compound & space group & functional & result \\
\hline
Cu2PtO4 & C2/m & r2SCAN+U & total magnetic moment per atom 0.00 μB/atom \\
CuC$_{5}$NH$_{3}$I$_{4}$ & P$\bar{1}$ & r2SCAN+rVV10 & principal EFG component V$_{zz}$ at the Cu site -5.10 ×10²¹ V/m²; electric field gradient asymmetry η at the copper nucleus 0.47; abs(C$_{Q}$) for Cu 27.1 MHz; highest pure quadrupole resonance frequency of copper 14.1 MHz; principal EFG component V$_{zz}$ at the N site -6.58 ×10²¹ V/m²; electric field gradient asymmetry η at the nitrogen nucleus 0.21 \\
Hf$_{2}$ON$_{2}$ & P1 & r²SCAN & nearest-neighbour bond length d(Hf–N) 2.06 Å; nearest-neighbour bond length d(Hf–O) 2.10 Å \\
Hf$_{2}$Cr$_{3}$Si & P6$_{3}$/mmc & r²SCAN & imaginary part of the interband dielectric function at 3 eV 18; imaginary part of the interband dielectric function at 5 eV 8.7 \\
ZnV$_{3}$O(PO$_{4}$)$_{3}$ & P2$_{1}$ & r2SCAN+U & depth of the other spin channel's band edge below the valence band maximum 1.90 eV; onset of opposite-spin states above the bottom of the conduction band 1.22 eV \\
MgInSb & Pnma & r2SCAN+rVV10 shifted to the HSE06 gap & n$_{a}$(589 nm) 5.03; n$_{b}$(589 nm) 4.16; n$_{c}$(589 nm) 5.81 \\
K3ClF6 & P21/c & r2SCAN shifted to the HSE06 gap & direct absorption edge (α = 1 μm⁻¹) 4.82 eV; calculated E$_{onset}$ − E$_{g}$ 0.03 eV; direct absorption edge (α = 10 μm⁻¹) 4.90 eV; α$_{dir}$(589 nm) 0.00 per μm; limiting efficiency of a 0.5-micrometre-thick solar cell based on the direct absorption spectrum 0.0 % \\
Np$_{2}$Ir$_{3}$Zn & R$\bar{3}$m & r²SCAN & average QTAIM charge of Np 1.34 e; average QTAIM charge of Ir -0.99 e; average QTAIM charge of Zn 0.29 e \\
AgInSeS & Cc & r2SCAN+rVV10 & elastic constant C$_{44}$ 19.2 GPa; elastic constant C$_{55}$ 18.6 GPa; elastic constant C$_{66}$ 7.7 GPa; elastic constant C$_{15}$ -4.1 GPa; elastic constant C$_{25}$ -0.4 GPa; elastic constant C$_{35}$ -3.3 GPa \\
BaLaB$_{12}$ & Fm$\bar{3}$m & r²SCAN & average volume of barium atoms by Bader partitioning 21.2 Å³; average volume of lanthanum atoms by Bader partitioning 20.2 Å³; average volume of boron atoms by Bader partitioning 8.9 Å³ \\
Ca3Y2Sb3O14 & C2/m & r²SCAN & density of states at the Fermi energy including spin-orbit interaction 0.22 per eV per atom \\
K2BiInS4 & P2/m & r2SCAN+rVV10 & abs(C$_{Q}$) for In 37.4 MHz; highest pure quadrupole resonance frequency of indium 6.18 MHz \\